Compound; Symmetry; Case; Theory; Remark; Result
Rb2KInBr4; P2/m; -1% uniaxial strain along [001]; r²SCAN; -; "ΔE vs. the undeformed cell 0.152 meV/atom; uniaxial stress σ (positive in tension) -0.123 GPa"
AgAlO2; P63/mmc; +2% biaxial strain in the (0001) plane, other dimensions held; r²SCAN; -; "ΔE vs. the undeformed cell 10.21 meV/atom; direction-averaged in-plane stress σip (positive for tension) 7.445 GPa"
fcc Au; -; +1.5% axial strain in the [001] direction; r²SCAN+SOC; doubtful: the k-mesh, or the interpolation on it, may be too coarse; "ΔE vs. the undeformed cell -0.378 meV/atom; uniaxial stress σ (positive in tension) 0.186 GPa"
SrAl₂O₄; #5; +1.5% (010) biaxial strain, out-of-plane dimension fixed; PET-OMat-S (machine-learned potential); -; "ΔE vs. the undeformed cell 3.743 meV/atom; direction-averaged in-plane stress σip (positive for tension) 2.726 GPa"
Mg₂Zn₂S₃Te; #38; -3.6% axial strain in the [010] direction; MS-PBEl; -; "ΔE vs. the undeformed cell 7.815 meV/atom; uniaxial stress σ (positive in tension) -3.002 GPa"
Ga₄Te₃Se; #6; under +4.5% shear between [100] and [010]; DFT-LDA; -; "ΔE vs. the undeformed cell 5.530 meV/atom; τ 1.415 GPa"
Mg₂CdHgS₂Se₂; #25; +3% (010) biaxial strain, out-of-plane dimension fixed; PET-MAD-S 1.6 (machine-learned potential); -; "ΔE vs. the undeformed cell 16.45 meV/atom; direction-averaged in-plane stress σip (positive for tension) 3.213 GPa"
Cu₂ZnSnS₄; #82; (001) biaxial strain, ε = +3.6%; r²SCAN+SOC; -; "ΔE vs. the undeformed cell 12.87 meV/atom; direction-averaged in-plane stress σip (positive for tension) 2.807 GPa"
NbAs; #109; (110) biaxial strain, ε = -2%; r²SCAN; -; "ΔE vs. the undeformed cell 18.37 meV/atom; direction-averaged in-plane stress σip (positive for tension) -8.624 GPa"
hcp Al; P63/mmc; -1.6% uniaxial strain along [0001]; SevenNet-0 (machine-learned potential); -; "ΔE vs. the undeformed cell 0.682 meV/atom; uniaxial stress σ (positive in tension) -0.838 GPa"
K2YO6I; Fm-3m; +3% biaxial strain in the (001) plane, other dimensions held; MACE-MPA-0 (machine-learned potential); -; "ΔE vs. the undeformed cell 20.46 meV/atom; direction-averaged in-plane stress σip (positive for tension) 6.833 GPa"
RbCaH₂F; #123; +0.8% axial strain in the [100] direction; GGA-PBEsol; -; "ΔE vs. the undeformed cell 0.187 meV/atom; uniaxial stress σ (positive in tension) 0.419 GPa"
PbSnSeTe; #38; +2% (010) biaxial strain, out-of-plane dimension fixed; r²SCAN+rVV10; -; "ΔE vs. the undeformed cell 5.099 meV/atom; direction-averaged in-plane stress σip (positive for tension) 1.331 GPa"
Sr₄CdHgAs₄; #8; (001) biaxial strain, ε = +0.5%; GGA-PBEsol; -; "ΔE vs. the undeformed cell 0.376 meV/atom; direction-averaged in-plane stress σip (positive for tension) 0.430 GPa"
Cu2ZnSiS4; Pc; +1% uniaxial strain along [100]; PET-OMat-S (machine-learned potential); -; "ΔE vs. the undeformed cell 0.718 meV/atom; uniaxial stress σ (positive in tension) 1.298 GPa"
ZnAsS₃; #12; +1.5% (001) biaxial strain, out-of-plane dimension fixed; r²SCAN+D3(BJ); -; "ΔE vs. the undeformed cell 4.409 meV/atom; direction-averaged in-plane stress σip (positive for tension) 2.209 GPa"
CsCu₂BiCl₆; #148; -2% axial strain in the [0001] direction; GGA-PBEsol; -; "ΔE vs. the undeformed cell 0.250 meV/atom; uniaxial stress σ (positive in tension) -0.108 GPa"
KNa₂Sb; #225; (001) biaxial strain, ε = +1.6%; GGA-PBEsol; -; "ΔE vs. the undeformed cell 1.291 meV/atom; direction-averaged in-plane stress σip (positive for tension) 0.534 GPa"
InGeSbSe₄; #160; under +2.25% shear between [112̄0] and [0001]; r²SCAN+rVV10; -; "ΔE vs. the undeformed cell 0.664 meV/atom; τ 0.370 GPa"
Ga₃BP₄; #160; -1% axial strain in the [0001] direction; r²SCAN; -; "ΔE vs. the undeformed cell 1.217 meV/atom; uniaxial stress σ (positive in tension) -2.154 GPa"
InAlS₃; #160; (0001) biaxial strain, ε = +1.5%; vdW-DF2; -; "ΔE vs. the undeformed cell 3.804 meV/atom; direction-averaged in-plane stress σip (positive for tension) 1.603 GPa"
Sc3AlN4; C2/m; -0.75% biaxial strain in the (001) plane; r²SCAN; -; "ΔE vs. the undeformed cell 1.959 meV/atom; direction-averaged in-plane stress σip (positive for tension) -3.675 GPa"
ScAg₃As₂O₈; #12; +2% axial strain in the [010] direction; TM; -; "ΔE vs. the undeformed cell 1.668 meV/atom; uniaxial stress σ (positive in tension) 2.233 GPa"
AlB2-type HfB2; P6/mmm; -3% uniaxial strain along [11-20]; PET-OMAD-S (machine-learned potential); -; "ΔE vs. the undeformed cell 13.49 meV/atom; uniaxial stress σ (positive in tension) -15.29 GPa"